Computed values

According to r2SCAN, CaPt(CN)2 (#164) has a net spin moment of 0.00 Bohr magnetons per atom. Experiment gives NaSbO3 (R-3) a band gap of 3.6 eV (ilmenite). According to HSE06, ilmenite sodium metaantimonate (#148) has a computed min. direct gap of 4.86 eV. According to PBE, IrPb (P63/mmc) has a mass per unit volume of 15.31 g cm⁻³, a formation energy ΔEcp relative to the most competing phases of 290 meV/atom, a cohesive energy (E_coh) of 4.85 eV atom⁻¹ and a total density of states (TDOS) at EF of 0.53 per eV per atom. According to r2SCAN, HfNiBe (#63) has a mass per unit volume of 10.56 g cm⁻³, a cohesive energy (E_coh) of 5.29 eV atom⁻¹ and a total density of states (TDOS) at EF of 0.485 per eV per atom. At the r2SCAN level, RaTiO3 (R3m) shows a computed band-gap energy of 3.26 eV. At the HSE06+D3 level, Ag2TcI6 (#148) shows a computed band-gap energy of 1.45 eV. According to r2SCAN, ThNiPN (#129) has a mass per unit volume of 8.50 g cm⁻³, a formation energy ΔEcp relative to the most competing phases of -35 meV/atom, a cohesive energy (E_coh) of 6.07 eV atom⁻¹ and a total density of states (TDOS) at EF of 0.34 per eV per atom. According to r2SCAN, Ag2ReO4 (P3m1) has a net spin moment of 0.00 Bohr magnetons per atom.